First-principles data

amorphous InGaZnO$_{4}$ generated with a cooling rate of 270 K/ps, random O atom, pristine by r²SCAN with half a core hole (remark: such values missed their lab check; a learned potential made the glass) => average K-edge X-ray absorption threshold of the 5 oxygen sites bound to 1 In, 1 Ga and 1 Zn, taken where the cross section reaches 0.25 Mb with 1 eV broadening and calibration against the measured peak of ZnO 531.98 eV, average K-edge X-ray absorption threshold of the 3 oxygen sites bound to 1 In, 1 Ga and 2 Zn, taken where the cross section reaches 0.25 Mb with 1 eV broadening and calibration against the measured peak of ZnO 532.17 eV, O K-edge XANES onset at 0.25 Mb (mean of the 3 sites with 1 In and 2 Zn nearest neighbours, broadened by 1 eV, energy scale aligned to the measured ZnO peak) 531.27 eV, O K-edge XANES onset at 0.25 Mb (mean of the 3 sites with 1 In and 3 Zn nearest neighbours, broadened by 1 eV, energy scale aligned to the measured ZnO peak) 531.84 eV, normalized first moment of the O K-edge absorption spectrum over 528–548 eV (1 eV broadening, calibrated to the measured ZnO peak, 32-site average) 538.74 eV, minimum over 32 sites of the intensity-weighted mean energy of the O K-edge absorption in the 528–548 eV range, with 1 eV broadening and calibration to the measured ZnO peak 537.98 eV
a free-standing (101) film of 8 cation layers cut from polar orthorhombic (Pca21) HfO2, polar axis c, in-plane lattice relaxed, with areas as cut, with 1 × (OH⁻ added on the positive face and H⁺ added on the negative face) per 36 Å² cell by r²SCAN+rVV10 (remark: not checked against measurements) => mean QTAIM charge of the cations in cation plane 1 from the surface at the positive end of the polarization 2.60 e, mean QTAIM charge of the cations in cation plane 2 from the surface at the positive end of the polarization 2.65 e, mean QTAIM charge of the cations in cation plane 3 from the surface at the positive end of the polarization 2.66 e, mean QTAIM charge of the cations in cation plane 4 from the surface at the positive end of the polarization 2.66 e, mean QTAIM charge of the cations in cation plane 5 from the surface at the positive end of the polarization 2.66 e, mean QTAIM charge of the cations in cation plane 6 from the surface at the positive end of the polarization 2.66 e
diamond cubic silicon in #227, iridium at an interstitial site (Ir$_{i}$), in the q = -1 charge state by r²SCAN (remark: such values missed their lab check; one k-point can split like atoms by about 0.3 eV; the frozen core may make Si's shifts 10 to 20% too large) => initial-state Si 2p core-level binding energy shift relative to the pristine crystal for an atom 4.4 Å from the defect center -0.29 eV
Ge(100)-(2×1), with one H on each dimer atom, reaction Ge-H* + BuSH → Ge-SBu* + H2 (BuSH = butanethiol), 1.28 nm² cell, gas at 10 Pa by transition-state theory on rev-vdW-DF2//r²SCAN+rVV10 (remark: this method missed its lab check on sticking probabilities) => Arrhenius activation energy for reaction from the adsorbed state (250 °C) 1.40 eV, log10[k(250 °C)/s⁻¹] for the adsorbed precursor state reacting -1.3, log10 of the reverse rate constant in s⁻¹ at 250 °C -7.1, log10 of the fraction of impinging molecules that react at 250 °C -15.4